DFT results

With ωB97M-V//ωB97X-D3(BJ), we obtain for gaseous TaF5(thf) (name: pentafluoro(tetrahydrofuran)tantalum) an O 2p character of the orbital vacated on vertical ionization of 58 %, a H 1s character of the orbital vacated on vertical ionization of 22 %, a C 2p character of the orbital vacated on vertical ionization of 15 % and an RMS radius of the vertically ionized orbital of 1.6 Å. Calculations on a neutral Ni atom interacting with a neutral Cu atom in vacuum (pair energy minus the sum of the isolated-atom energies, lowest state found) with scalar-relativistic ωB97M-V (remark: not checked against measurements) yield an interatomic potential energy U(r) at r = 0.6 Å of 654.8 eV, an interatomic potential energy U(r) at r = 0.7 Å of 381.1 eV, an interatomic potential energy U(r) at r = 0.8 Å of 230.2 eV, an interatomic potential energy U(r) at r = 0.9 Å of 138.7 eV, an interatomic potential energy U(r) at r = 1 Å of 83.24 eV and an interatomic potential energy U(r) at r = 1.1 Å of 50.24 eV. With transition-state theory on rev-vdW-DF2//r2SCAN+rVV10, we obtain for SnCl4 adsorbed on methylated amorphous SiO2 (a model of SiOCH), with 2.8 Si-CH3 and 1.4 OH per nm² (1.45 nm² cell, gas at 10 Pa) (remark: not checked against measurements; one patch of a glass that a learned potential made; the slab may have a lower form) a log10 of the fractional coverage of physisorbed or chemisorbed intact molecules in equilibrium with the gas at 250 °C, not counting reactions of -9.5. Calculations on the O atom (of those within 4 Å) whose 1s level changes most at an O vacancy (charge 0) in amorphous indium gallium zinc oxide with an atomic ratio of In:Ga:Zn = 1:1:4 with r2SCAN with half a core hole (remark: such values missed their lab check; a learned potential made the glass; some sites may ionize in a larger cell; some sites include a lasting rearrangement of the glass) yield a photon energy at which the O K-edge absorption cross-section rises to 0.25 Mb (mean of 16 sites, 1 eV broadening, calibrated on the experimental ZnO peak) of 531.67 eV, a lowest O K-edge XAS onset energy among 16 sites (at a cross section of 0.25 Mb, broadened by 1 eV, aligned to the experimental ZnO peak) of 530.98 eV, a highest site-resolved O K-edge NEXAFS onset (16 sites, threshold of 0.25 Mb, spectra broadened by 1 eV and calibrated to the experimental peak of ZnO) of 532.42 eV, a variability (1 SD) of the O K-edge absorption threshold across 16 sites of 0.44 eV, an average O K-edge XAS onset for the 4 atoms with 1 Ga and 3 Zn nearest neighbors (σ_abs = 0.25 Mb, 1 eV broadening, calibrated against the measured peak of ZnO) of 532.18 eV and a mean O K-edge NEXAFS onset of the 4 sites having 4 Zn as bonded neighbours (threshold of 0.25 Mb, spectra broadened by 1 eV and calibrated to the experimental peak of ZnO) of 531.62 eV. Calculations on the elementary step TiCl4* → TiCl3* + Cl* on the Al-terminated (110) surface of γ-TiAl with r2SCAN+rVV10//rev-vdW-DF2 (remark: this method puts whole depositions too far uphill; the energy of spin polarization is rev-vdW-DF2's; the slab's lower magnetic state isn't used) yield a reaction energy at infinite separation of the adsorbed species of 0.56 eV. With rev-vdW-DF2, we obtain for the loss of one H atom from adsorbed CH2CCH2 to the Ru(10-11) surface, leaving CH2CCH* and H* (remark: this method missed its lab check) an energy barrier for the surface reaction from the adsorbed initial state of 0.20 eV and a saddle-point energy with respect to the gaseous reactant of -2.72 eV. Calculations on substitutional In on the Ga site (InGa) in wurtzite GaN (with 1 × 10²⁰ cm⁻³ of charge-neutral defects) with PBEsol (partly with r2SCAN force constants) + T-matrix and Boltzmann transport (remark: the same calculation in r2SCAN missed its lab check) yield an average phonon-defect scattering rate at 1 THz due to force-constant changes only of 0.014 ns⁻¹, an average phonon-defect scattering rate at 1.5 THz due to force-constant changes only of 0.074 ns⁻¹, an average phonon-defect scattering rate at 2 THz due to force-constant changes only of 0.27 ns⁻¹, an average phonon-defect scattering rate at 3 THz due to force-constant changes only of 2.4 ns⁻¹, an average phonon-defect scattering rate at 4 THz due to force-constant changes only of 26 ns⁻¹ and an average phonon-defect scattering rate at 6 THz due to force-constant changes only of 9.5 ns⁻¹. With scalar-relativistic r2SCAN, we obtain for a neutral Mg atom interacting with a neutral Lu atom in vacuum (classical trajectories on the repulsive branch of the lowest potential curve found, at the stated c.m. energy) (remark: not checked against measurements) a transport cross section at 100 eV of 3.82 Å², a transport cross section at 300 eV of 2.19 Å², a transport cross section at 1000 eV of 1.12 Å² and a transport cross section at 3000 eV of 0.561 Å². Calculations on a surface Si atom (bonded to 3 Si, and to C of the adsorbate; 0.5 Å below the adsorbate-free surface's top heavy atom) beside reacted Mo(CO)6 (split into C5MoO5 (on Si) and CO (on Si)) on clean (100) surface of silicon with p(2×2) ordering of buckled dimers (adsorbate coverage of 0.85 per nm²) with PBEsol ΔSCF on r2SCAN+rVV10 geometries (remark: its lab check passed, but had no case like this; other products may be lower) yield an E_B(Si 2p3/2) (adsorbate-free surface E_vac = 0, calibrated to one experimental line) of 105.27 eV and a Si 2p3/2 CLS relative to the substrate component of 0.93 eV. Calculations on the gas-phase dissociative ionization e⁻ + Zr(SiH3)Cl3 → Zr(SiH3)Cl2 + Cl⁺ + 2 e⁻ with PBE0-D3(BJ)//ωB97X-D3(BJ) (remark: not checked against measurements) yield an E_th (thermochemical, 0 K) of 18.07 eV. Calculations on an N atom (in C6H18N3Zr; bonded to 2 C and Zr; one of 3 alike) of the adsorbed product of the step O-H* + Zr(NMe2)4 → O-Zr(NMe2)3* + HNMe2 on hydroxyl-covered (0001) face of alpha-Al2O3 bearing 15.3 bridged OH groups per square nanometre (adsorbate coverage of 0.73 per nm²) with r2SCAN ΔSCF on r2SCAN+rVV10 geometries (remark: not checked against measurements; the product may have lower forms) yield a nitrogen 1s binding energy minus that of nitrogen bonded to 2 carbon atoms and one zirconium atom in gaseous Zr(NMe2)4 of -1.47 eV, an initial-state ΔBE of N 1s (reference: N bonded to 2 C and Zr in Zr(NMe2)4 vapor) of -0.75 eV and a final-state (screening) part of the N 1s shift (relative to N bonded to 2 C and Zr in gaseous Zr(NMe2)4) of -0.72 eV. With RPBE//rev-vdW-DF2, we obtain for Ir(C2H4)2Cp adsorbed on Ir(211) precovered with 5.5 H per nm² (in-plane cell area 1.82 nm²) (remark: the same calculation in rev-vdW-DF2 missed its lab check on clean surfaces) a formation energy (against Ir(C2H4)2Cp(g)) of 0.48 eV and a change in adsorbate binding energy from the clean surface (positive = weakened, negative = strengthened) of 1.38 eV. Calculations on the 2nd TS of Al-N scission in AlN wet etching (etchant NH3, water solvent, cluster model Al(OH)2(H2O)-NHAl(OH)2(H2O)) (3 further explicit waters, etchant at 1 mol/L, a path on which the metal first binds the new group; at this point: Al-N breaks) with ωB97M-V/SMD//B3LYP-D4 yield an Al-N Wiberg bond order (bond to the leaving group) of 0.11, an IAO atomic charge at the Al centre of 1.55 e and an IAO-derived partial atomic charge on the N being displaced of -1.07 e. Calculations on gaseous Sb(OMe) (name: methoxoantimony) with r2SCAN-D4//ωB97X-D3(BJ) (remark: not checked against measurements) yield an IP_vert of 7.92 eV, an adiabatic IE of 7.77 eV, a vertical EA of 0.99 eV, an adiabatic electron affinity (EA_a) of 1.11 eV and an E(neutral) − E(anion) at the anion's equilibrium geometry of 1.15 eV. With scalar-relativistic r2SCAN, we obtain for a neutral Br atom interacting with a neutral Re atom in vacuum (unrestricted formalism, lowest electronic state obtained) an expectation value of S² at a separation of 0.8 Å of 2.01, an expectation value of S² at a separation of 0.9 Å of 2.01, an expectation value of S² at a separation of 1 Å of 2.03, an expectation value of S² at a separation of 1.1 Å of 0.00, an expectation value of S² at a separation of 1.2 Å of 0.00 and an expectation value of S² at a separation of 1.3 Å of 0.00. With HSE06, we obtain for interstitial C in β-Si3N4 in P63/m (net spin 1 μB at charge -3 and 0 μB at charge -4, in a metastable form at charge -3) (remark: one charge is never the lowest (negative U); the same atoms are lower as another defect; an unsure charge correction; such barriers missed their lab check, and real ones can be far lower) an electron capture barrier E_b (classical, CCD, initial charge state q = -3) of 0.01 eV, a Marcus barrier for electron capture in charge state -3 of 0.03 eV and a Marcus barrier for valence-band hole capture by the -4 charge state of 1.23 eV. Calculations on an O atom (bonded to 2 In and 2 Ga at 2.01 to 2.18 Å) in a-InGaO (In:Ga = 1:1) (quenched, defect-free, sample ID 1) with LAK on r2SCAN geometries (remark: such values missed their lab check; a learned potential made the glass; the sign means little, as η is near 1) yield a ¹⁷O C_Q of 2.58 MHz. With r2SCAN-D4/SMD//B3LYP-D4, we obtain for the aqueous cleavage of the Si-C bond of Si(OH)3-CH2SiH3 (a cluster model of SiC or SiCO) by F⁻ (6 further explicit waters, etchant at 1 mol/L, associative path) (remark: this method missed its lab check) a complexation free energy at 25 °C (reactant complex minus separated reactants) of -10.8 kJ/mol, a G(TS1) − G(separated reactants) for Si–F formation at 25 °C of 42.3 kJ/mol, a G(adduct intermediate) − G(separated reactants) at 25 °C of 29.1 kJ/mol, a ΔG_TS2 relative to the free reactants (Si-C breaking with H transfer, T = 25 °C) of 121.9 kJ/mol and a ΔG_PC relative to isolated reactants (T = 25 °C) of -75.9 kJ/mol. With PBEsol, we obtain for the Mo adatom on Al-terminated A15 Mo3Al(110) (most stable bulk-truncated termination) (remark: the same calculation in r2SCAN missed its lab check on pure metals' adatoms; this ideal face wouldn't be stable in equilibrium) an activation energy for migration along [001] of 0.95 eV and an Arrhenius activation energy for diffusion (formation + migration) in direction [001], stoichiometric material at 300 °C of 2.05 eV. With DD-r2SCAN, we obtain for Li on Hf's site in monoclinic HfO2 in P21/c (net spin 1 μB at charge -2 and 0 μB at charge -3) (remark: one charge is never the lowest (negative U); from an extrapolated curve; such barriers missed their lab check, and real ones can be far lower) a Marcus barrier for electron capture in charge state -2 of 1.68 eV. Calculations on the reaction SiMe3(NMe2) → SiMe3* + NMe2* (dissociative adsorption) on bare (001) surface of monoclinic WO3 (A = 1.08 nm² per surface cell) with r2SCAN+rVV10 (remark: not checked against measurements) yield a ΔE_ads before reaction (negative if bound) of -0.96 eV. With r2SCAN-D4//ωB97X-D3(BJ), we obtain for gaseous Sb(SiH3)3 (name: tris(silyl)antimony) (remark: not checked against measurements) an IP_vert of 8.83 eV, an adiabatic IE of 7.82 eV, an adiabatic electron affinity (EA_a) of 0.43 eV and an E(neutral) − E(anion) at the anion's equilibrium geometry of 1.56 eV. Calculations on a 4-atom Mn cluster on W(110) (lowest form found, unreacted with the surface) with PBEsol (remark: the same calculation in r2SCAN+rVV10 missed its lab check) yield a per-atom dissociation energy of the supported cluster into isolated adatoms of 0.27 eV, a ΔE for detaching one adatom to infinite separation on the surface of 0.33 eV, a cohesive energy per atom of the adsorbed cluster, including its bonding to the surface, vs. free atoms (positive = bound) of 4.18 eV and an E_frag (2 + 2 atoms, fragments adsorbed) of 0.41 eV. With rev-vdW-DF2, we obtain for adsorbed SF4 on clean CoSi2(111) with a Si–Co–Si triple layer as the outermost layer (molecular adsorption, coverage 0.91 nm⁻²) (remark: not checked against measurements; at best metastable, as a reacted form is lower in r2SCAN+rVV10) an adsorption energy, defined as E(adsorbate/surface) − E(surface) − E(free adsorbate) of -0.25 eV. With transition-state theory on r2SCAN-D4//PBE0-D3(BJ), we obtain for the gas-phase reaction TiCp(OMe)3 → TiCpH(OMe)2 + HCHO (remark: not checked against measurements; the saddle lies below the separated products) a log10 of the high-pressure-limit unimolecular rate constant k∞ in s⁻¹ at 200 °C of -11.8, a log10 of the high-pressure-limit unimolecular rate constant k∞ in s⁻¹ at 300 °C of -7.5 and a log10 of the high-pressure-limit unimolecular rate constant k∞ in s⁻¹ at 400 °C of -4.5. With r2SCAN, we obtain for Fe diffusion via vacancies in TiAl3 in I4/mmm (substitutional on the Al site, paired with V_Al) (remark: not checked against measurements; an upper bound; activation energies built on it missed their lab check) a migration energy in the (001) plane of 0.99 eV, an upper-bound activation energy for migration in three dimensions of 1.30 eV and a highest saddle-point energy for solute jumps, relative to the most stable solute–vacancy pair of 0.97 eV. Calculations on the gas-phase reaction SiMe2Cl2 + NH3 → SiMeCl2(NH2) + CH4 with CCSD(T)//PBE0-D3(BJ) (remark: not checked against measurements; the barrier from the reactants' complex may be much higher) yield an enthalpy of activation at 298 K (one step, relative to separated reactants) of 207.3 kJ/mol. Calculations on the reaction O-H* + Ru(tmm)(CO)3 → O-Ru(CO)3(tmm·H)* (Ru(tmm)(CO)3 = tricarbonyl(trimethylenemethane)ruthenium) on amorphous InGaZnO4 film surface with an areal OH density of 6.9/nm² (A = 1.16 nm² per cell) with rev-vdW-DF2//r2SCAN+rVV10 (remark: not checked against measurements; one patch of a glass that a learned potential made; the slab has a lower form) yield an energy change of reaction from isolated reactants to adsorbed products of -0.56 eV. Calculations on N_Sb at the (111) intrinsic stacking fault in InSb in F-43m (charge state 0) with r2SCAN (VASP) yield a defect relaxation volume away from the fault, in the bulk-like region of -54.3 Å^3. With HISS, we obtain for one Cl atom replacing one O atom in amorphous In-Ga-Zn oxide (In:Ga:Zn atomic ratio 1:3:2) (O site originally coordinated by two Ga (1.82, 1.88 Å) and one Zn (1.94 Å), Fermi level at the CBM, referenced to ½Cl2 and ½O2) (remark: a learned potential made the glass; not checked against measurements; one site in one model) an energy required to form the defect in charge state +1 of 2.79 eV. With CCSD(T)//ωB97X-D3(BJ), we obtain for the gas-phase dissociation AlCl3(NHMe2) → AlCl3 + HNMe2 (remark: not checked against measurements) a bond dissociation energy (BDE) at 0 K of 1.89 eV. With B2GP-PLYP-D3(BJ)//ωB97X-D3(BJ), we obtain for gaseous Ga(NH2) (name: amidogallium) (remark: not checked against measurements) an adiabatic IE of 8.51 eV.